Calculated properties

Compound, Space group, Case, Method, Remark, Surface energy [J m-2]
orthorhombic TiMoN (titanium molybdenum nitride), Imma, "(110) surface, thickness t = 5.9 Å", LDA, doubtful: it includes the strain energy of another functional's geometry, 3.19